formula, space group, theory, compression modulus [GPa]
ZnMo2O4, "Fd-3m, #227", r2SCAN+U, 170